Computed values

- Ba4TeSeH4 (#65): SCAN+rVV10 formation energy per atom -1.2 eV/atom
- alpha-ZrSi: DFT (r2SCAN) polycrystalline transverse sound velocity 4.204 km s⁻¹, Debye temperature (elastic) 532.3 K